First-principles data

Within ωB97M-V/SMD//B3LYP-D4, the second transition state (TS2) of neutral aqueous hydrolysis of the Si–N bond in the Si3N4 cluster model Si(NH2)3–NH2 (4 further explicit waters, in pure water, associative path; at this point: Si-N breaks) is found to have a WBI of the Si–N bond to the leaving group of 0.18, a q_IAO(central Si) of 1.76 e and an IAO partial charge of the leaving nitrogen atom of -0.82 e.